formula  symmetry  system  functional  remark  result
YSc2N3  P-3m1  -  r2SCAN+SOC  The undoped crystal's own electrons and holes change the coefficient by 10 μV/K or more up to 10¹⁹ per cm³ at 600 K and up to 10²⁰ at 900 K, and the second set's often at heavier doping and lower temperature too. Those values, of which some even have their sign reversed, hang on the gap, and on giving electrons and holes the same relaxation time. r2SCAN usually makes a gap too narrow. HSE06 gives these bands a gap of 0.91 eV  300 K intrinsic carrier concentration 1.5e+16 cm⁻³; 600 K intrinsic carrier concentration 1.5e+18 cm⁻³; 900 K intrinsic carrier concentration 9.7e+18 cm⁻³
RbHf2Br9  P2/c  -  r2SCAN+rVV10  -  u_rms(Rb) along a at 298 K 0.233 Å; RMS atomic displacement (Rb, b axis, 298 K) 0.239 Å; rms displacement of Rb along c at 298 K 0.227 Å; u_rms(Hf) along a at 298 K 0.132 Å; RMS atomic displacement (Hf, b axis, 298 K) 0.144 Å; rms displacement of Hf along c at 298 K 0.135 Å
CoAuS2  R-3m  holes  HSE06+SOC  -  maximum S²σ/τ at 300 K for abs(S) ≥ 100 μV/K 3.2 ×10¹⁰ W/(m K² s); maximum S²σ/τ at 600 K for abs(S) ≥ 100 μV/K 17 ×10¹⁰ W/(m K² s)
Eu(OH)3  P63/m  -  r2SCAN  Force constants that were fitted to randomly displaced supercells do give a clearly imaginary mode, which these waves may have missed  high-frequency edge of the phonon DOS 3802 cm-1; highest zone-centre LO frequency 3802 cm-1; average phonon wavenumber 856 cm-1; Debye temperature from the first moment of the phonon density of states 1643 K; largest gap in the phonon spectrum 2985 cm-1; zero-point energy correction 159.3 meV per atom
SrLaAgS3  P2_1/m  -  r2SCAN+rVV10  -  u_rms(Ag) along a at 298 K 0.146 Å; RMS atomic displacement (Ag, b axis, 298 K) 0.135 Å; rms displacement of Ag along c at 298 K 0.115 Å; u_rms(Sr) along a at 298 K 0.101 Å; RMS atomic displacement (Sr, b axis, 298 K) 0.096 Å; rms displacement of Sr along c at 298 K 0.098 Å
SrAg2O2  I4_1/amd  -  r2SCAN+SOC  -  σ/τ (undoped, 900 K) 0.00017 ×10¹⁸ per Ω m s
WSeS  P-6m2  -  r2SCAN+rVV10  -  wavenumber shift per unit pressure of the highest-lying mode 2.8 cm-1/GPa; Gruneisen parameter of the highest phonon mode 0.26; minimum of −∂ln ωi/∂ln V over modes with ωi ≥ 50 cm-1 0.17; incompressibility 41 GPa
BaW2TeO9  P21  -  r2SCAN  signs depend on the cell's orientation  piezoelectric modulus e34 0.09 C/m2; piezoelectric modulus e36 0.17 C/m2